Formula	Symmetry	System	Method	Remark	Result
CoB	Pnma, #62	relaxed using the r2SCAN functional, b the shortest axis and a the longest	r2SCAN	it has a gap, or nearly one, in some functional, so may be no metal	ballistic-limit conductance per cross-sectional area, current crossing the (111) plane 0.0556 ×10¹⁵ S/m²
LuAu2	I4/mmm	r2SCAN structure	r2SCAN+SOC	-	ballistic-limit conductance per cross-sectional area, current crossing the (001) plane 0.462 ×10¹⁵ S/m²; ballistic-limit conductance per cross-sectional area, current crossing the (100) plane 0.446 ×10¹⁵ S/m²; ballistic-limit conductance per cross-sectional area, current crossing the (110) plane 0.477 ×10¹⁵ S/m²; ballistic-limit conductance per cross-sectional area, current crossing the (101) plane 0.467 ×10¹⁵ S/m²; ballistic-limit conductance per cross-sectional area, current crossing the (111) plane 0.475 ×10¹⁵ S/m²
SrIrIn₄	Pmma, #51	relaxed using the r2SCAN functional, b the shortest axis and a the longest	HSE06	-	ballistic-limit conductance per cross-sectional area, current crossing the (001) plane 0.200 ×10¹⁵ S/m²; ballistic-limit conductance per cross-sectional area, current crossing the (100) plane 0.201 ×10¹⁵ S/m²; ballistic-limit conductance per cross-sectional area, current crossing the (010) plane 0.300 ×10¹⁵ S/m²; ballistic-limit conductance per cross-sectional area, current crossing the (110) plane 0.291 ×10¹⁵ S/m²; ballistic-limit conductance per cross-sectional area, current crossing the (101) plane 0.210 ×10¹⁵ S/m²; ballistic-limit conductance per cross-sectional area, current crossing the (011) plane 0.289 ×10¹⁵ S/m²
La₃Pd₄Zn₄	Immm, #71	r2SCAN-optimized geometry with lattice parameters a < b < c	HSE06	-	ballistic-limit conductance per cross-sectional area, current crossing the (001) plane 0.326 ×10¹⁵ S/m²; ballistic-limit conductance per cross-sectional area, current crossing the (100) plane 0.487 ×10¹⁵ S/m²; ballistic-limit conductance per cross-sectional area, current crossing the (010) plane 0.385 ×10¹⁵ S/m²; ballistic-limit conductance per cross-sectional area, current crossing the (110) plane 0.482 ×10¹⁵ S/m²; ballistic-limit conductance per cross-sectional area, current crossing the (101) plane 0.483 ×10¹⁵ S/m²; ballistic-limit conductance per cross-sectional area, current crossing the (011) plane 0.375 ×10¹⁵ S/m²
AgMo₆S₈	R3̄, #148	structure optimized with r2SCAN	LAK	-	ballistic-limit conductance per cross-sectional area, current crossing the (0001) plane 0.248 ×10¹⁵ S/m²; ballistic-limit conductance per cross-sectional area, current crossing the (101̄0) plane 0.211 ×10¹⁵ S/m²; ballistic-limit conductance per cross-sectional area, current crossing the (112̄0) plane 0.211 ×10¹⁵ S/m²; ballistic-limit conductance per cross-sectional area, current crossing the (101̄1) plane 0.218 ×10¹⁵ S/m²
CrB-type NbB	-	structure optimized with r2SCAN, axes chosen so that b > a > c	PBEsol	-	ballistic-limit conductance per cross-sectional area, current crossing the (001) plane 0.582 ×10¹⁵ S/m²; ballistic-limit conductance per cross-sectional area, current crossing the (100) plane 0.457 ×10¹⁵ S/m²; ballistic-limit conductance per cross-sectional area, current crossing the (010) plane 0.569 ×10¹⁵ S/m²; ballistic-limit conductance per cross-sectional area, current crossing the (110) plane 0.472 ×10¹⁵ S/m²; ballistic-limit conductance per cross-sectional area, current crossing the (101) plane 0.508 ×10¹⁵ S/m²; ballistic-limit conductance per cross-sectional area, current crossing the (011) plane 0.582 ×10¹⁵ S/m²
CaPdAl	Pbcm, #57	structure optimized with r2SCAN, axes chosen so that b > a > c	PBEsol	-	ballistic-limit conductance per cross-sectional area, current crossing the (111) plane 0.368 ×10¹⁵ S/m²
Pd₅TlSe	P4/mmm, #123	structure optimized with r2SCAN	PBEsol	-	ballistic-limit conductance per cross-sectional area, current crossing the (001) plane 0.382 ×10¹⁵ S/m²; ballistic-limit conductance per cross-sectional area, current crossing the (100) plane 0.371 ×10¹⁵ S/m²; ballistic-limit conductance per cross-sectional area, current crossing the (110) plane 0.410 ×10¹⁵ S/m²; ballistic-limit conductance per cross-sectional area, current crossing the (101) plane 0.392 ×10¹⁵ S/m²; ballistic-limit conductance per cross-sectional area, current crossing the (111) plane 0.404 ×10¹⁵ S/m²